Computed values

transition-state theory on PBE0-D3(BJ) run on gas-phase reaction GaMe2(StBu) → GaMe2(SH) + Me2C=CH2 (remark: not checked against measurements) finished: log10 of the high-pressure rate constant in s⁻¹ (400 °C) = -2.6